Simulation summary

Within rVV10, Sb₂OSe₂ (space group No. 12) (remark: without LO-TO splitting) is found to have a highest Γ-point phonon frequency of 543 cm^-1.
1T-hafnium diselenide (space group No. 164) (+1.6% uniaxial deformation along [11̄00]) was studied in vdW-DF3-opt1 (remark: without LO-TO splitting), where its highest Γ-point phonon frequency equals 213 cm^-1.